MACE-MPA-0 (machine-learned potential) run on HfTiC₂ (P4/mmm, no. 123) finished: lowest optical phonon frequency at Γ (imaginary shown as negative) = 196.6 1/cm
PBEsol run on Fe₃Sb (Pm3̄m, no. 221) finished: lowest optical phonon frequency at Γ (imaginary shown as negative) = 117.2 1/cm
optB86b-vdW run on NaHF₂ (R3̄m, no. 166) finished: lowest optical phonon frequency at Γ (imaginary shown as negative) = 158.5 1/cm
r2SCAN run on Sb2Se2Te, sheet, +3% biaxial strain in its plane finished: lowest optical phonon frequency at Γ (imaginary shown as negative) = -27.42 1/cm
r2SCAN run on LuSiGeNbO₈ (I4̄m2, no. 119), pressure: 8 GPa finished: lowest optical phonon frequency at Γ (imaginary shown as negative) = 63.67 1/cm, direction-averaged optical dielectric constant = 4.306, orientationally averaged refractive index in the long-wavelength limit = 2.075, refractive index difference n_e − n_o = 0.074
PBEsol run on kotulskite (PdTe) (P6₃/mmc, no. 194) finished: lowest optical phonon frequency at Γ (imaginary shown as negative) = 75.75 1/cm
PBEsol run on pyrite-type CdS₂, uniaxial [111] strain of +2% finished: lowest optical phonon frequency at Γ (imaginary shown as negative) = 51.36 1/cm, direction-averaged optical dielectric constant = 8.059, orientationally averaged refractive index in the long-wavelength limit = 2.839
r2SCAN run on GeSi₃O₈ (Immm, no. 71), applied [010]–[100] shear of +6.75% finished: lowest optical phonon frequency at Γ (imaginary shown as negative) = 209.4 1/cm
GFN1-xTB (tight binding) run on 2H-WSSe (P63mc) finished: lowest optical phonon frequency at Γ (imaginary shown as negative) = 23.45 1/cm
GFN1-xTB (tight binding) run on 4H-Ge, applied [11̄00]–[0001] shear of +2.25% finished: lowest optical phonon frequency at Γ (imaginary shown as negative) = 41.12 1/cm
GFN1-xTB (tight binding) run on GeSi₃ (P2/m, no. 10), uniaxially strained by +1% along [100], zero transverse strain finished: lowest optical phonon frequency at Γ (imaginary shown as negative) = 69.23 1/cm
PET-MAD-S 1.6 (machine-learned potential) run on Al₃InAs₄ (P4̄3m, no. 215) finished: lowest optical phonon frequency at Γ (imaginary shown as negative) = 73.45 1/cm
SevenNet-0 (machine-learned potential) run on NaLiTa₂O₆ (Pmm2, no. 25) finished: lowest optical phonon frequency at Γ (imaginary shown as negative) = 69.30 1/cm
PET-OMat-S (machine-learned potential) run on Sn2Pb2CGe3 (R3m) finished: lowest optical phonon frequency at Γ (imaginary shown as negative) = 24.39 1/cm
PET-OMAD-S+D3(BJ) (machine-learned potential) run on Al₂TeSe (R3m, no. 160) finished: lowest optical phonon frequency at Γ (imaginary shown as negative) = 35.67 1/cm
GFN1-xTB (tight binding) run on h-BN, uniaxial [11̄00] strain of +0.8% finished: lowest optical phonon frequency at Γ (imaginary shown as negative) = 18.54 1/cm
PET-MAD-S 1.6 (machine-learned potential) run on SnGeO₄ (Cmmm, no. 65) finished: lowest optical phonon frequency at Γ (imaginary shown as negative) = 137.1 1/cm
PET-MAD-S 1.6 (machine-learned potential) run on InGaTe2 (I222) finished: lowest optical phonon frequency at Γ (imaginary shown as negative) = -47.67 1/cm
PBE run on ZnSiN2 (P-6m2) finished: lowest optical phonon frequency at Γ (imaginary shown as negative) = -479.1 1/cm
PBEsol run on tausonite (SrTiO₃), applied [110]–[001] shear of +0.75% (remark: doubtful) finished: lowest optical phonon frequency at Γ (imaginary shown as negative) = -77.96 1/cm
PBE run on Cd₂SeTe (P3m1, no. 156), (0001)-plane biaxial strain: +3%, cell clamped out of plane finished: lowest optical phonon frequency at Γ (imaginary shown as negative) = 31.72 1/cm
PET-OMAD-S (machine-learned potential) run on MgZnO₂ (Cmmm, no. 65), under biaxial strain of +0.8% in the (001) plane finished: lowest optical phonon frequency at Γ (imaginary shown as negative) = 69.36 1/cm
CHGNet 0.3.0 (machine-learned potential) run on Li₂VNbO₆ (R3̄, no. 148) finished: lowest optical phonon frequency at Γ (imaginary shown as negative) = -230.2 1/cm
PBE run on SnCSi₆ (P4̄2m, no. 111) finished: lowest optical phonon frequency at Γ (imaginary shown as negative) = 82.52 1/cm